tetragonal BeTl2SiTe4(100) surface [I-42m], d_slab = 4.2 Å / DFT-LDA / E_vac − E_CBM 4.76 eV
rhombohedral FrLuS2(11-20) surface [R-3m], d_slab = 6.0 Å / r2SCAN meta-GGA / E_vac − E_CBM 1.81 eV
BaSn2Te3 [Pmc21], (110) surface, 4.1 Å film / BEEF-vdW / E_vac − E_CBM 3.56 eV
CeIrSb [Pnma], (010) surface, 6.8 Å film / MS-B86bl / E_vac − E_CBM 3.34 eV
monoclinic In5NP3As(010) surface [Cm], d_slab = 4.0 Å / r2SCAN+D3(BJ) / E_vac − E_CBM 3.64 eV
LiZnCl3, neutral chlorine vacancy (VCl) (2-fold site) in a sheet, periodic cell with 40 atoms / HSE06 hybrid DFT (remark: doubtful) / E_vac − E_CBM 4.68 eV
trigonal MgZn2P2(11-20) surface [P-3m1], d_slab = 3.9 Å / TASK / E_vac − E_CBM 2.52 eV
cubic Cs2PoI6(111) surface [Fm-3m], d_slab = 20.3 Å / BLYP+D3(BJ) / E_vac − E_CBM 4.03 eV
Ca2CdAsSb [Cmc21], (100) surface, 4.4 Å film / TASK / E_vac − E_CBM 2.12 eV
trigonal HgGeS(11-20) surface [P3m1], d_slab = 8.9 Å / DFT-LDA / E_vac − E_CBM 4.66 eV
ceria (CeO2) [Fm-3m], (311) surface, 9.8 Å film / HISS / E_vac − E_CBM 2.36 eV [experimental value: CeO2 (Fm-3m): electron affinity 4 eV (from conduction band minimum versus vacuum)]
K2NaGaAs2, slab cut parallel to the (010) plane, thickness of about 7 Å, with substitution of the outermost K by Cs / DFT (PBEsol) / E_vac − E_CBM 1.03 eV
Li2TeI6, neutral tellurium vacancy (VTe) in a sheet, periodic cell with 63 atoms / r2SCAN meta-GGA / E_vac − E_CBM 5.95 eV
monoclinic SrCa5S6(010) surface [C2/m], d_slab = 12.1 Å / r2SCAN meta-GGA / E_vac − E_CBM 2.25 eV
monoclinic LiVF6(010) surface [C2/m], d_slab = 10.8 Å / r2SCAN meta-GGA / E_vac − E_CBM 7.04 eV
monoclinic TlNbOBr4 [C2], two-dimensional crystal, 2L / SCAN+rVV10 / E_vac − E_CBM 5.49 eV
In2HfSiO7 [Cm], (010) surface, 8.8 Å film / r2SCAN meta-GGA / E_vac − E_CBM 3.96 eV
trigonal Ca2SnTe3(11-20) surface [P-3m1], d_slab = 8.9 Å / HISS / E_vac − E_CBM 2.82 eV
tetragonal Cu2InAlS4(100) surface [I-42m], d_slab = 10.8 Å / WC / E_vac − E_CBM 3.94 eV
monoclinic K2Na2ThO4(001) surface [C2/m], d_slab = 7.1 Å / r2SCAN meta-GGA / E_vac − E_CBM 0.79 eV
orthorhombic CdSiN2(010) surface [Pna21], d_slab = 10.0 Å / DFT-LDA / E_vac − E_CBM 4.43 eV
rhombohedral CsPbAs(010) surface [R3m], d_slab = 19.6 Å / r2SCAN+rVV10 / E_vac − E_CBM 2.40 eV
monoclinic CuSnBiSe3(010) surface [P21/m], d_slab = 8.1 Å / DFT (PBEsol) / E_vac − E_CBM 4.43 eV
Ti3Pt2NiGe3 [P3m1], (11-20) surface, 8.2 Å film / HSE06 hybrid DFT / E_vac − E_CBM 4.01 eV
monoclinic CuSbS2(001) surface [C2/c], d_slab = 5.3 Å / HSE06 hybrid DFT (remark: doubtful) / E_vac − E_CBM 4.35 eV [experimental value: CuSbS2 (phase not stated): electron affinity 3.43 eV (measured ionisation energy minus 300 K indirect gap, XPS and optical absorption)]
tetragonal Ag2TeI4(100) surface [I4/m], d_slab = 12.0 Å / N12-SX / E_vac − E_CBM 4.65 eV
monoclinic GeSbSe [C2/m], two-dimensional crystal, 1 ML / PBEsol+D3(BJ) / E_vac − E_CBM 4.35 eV
In4HgSe3 [Pmn21], (110) surface, 12.0 Å film / HSE06 hybrid DFT / E_vac − E_CBM 3.69 eV
In3Al2PSb4 [Cm], (010) surface, 4.4 Å film / HSE06 hybrid DFT / E_vac − E_CBM 3.46 eV
Al2BAs3 [I-4m2], (100) surface, 9.4 Å film / N12-SX / E_vac − E_CBM 4.53 eV
monoclinic Rb2CdZn2O4(110) surface [C2/m], d_slab = 6.5 Å / DFT (PBEsol) / E_vac − E_CBM 2.30 eV
monoclinic SrCuInS3(010) surface [P21/m], d_slab = 7.8 Å / PBEsol+U / E_vac − E_CBM 3.42 eV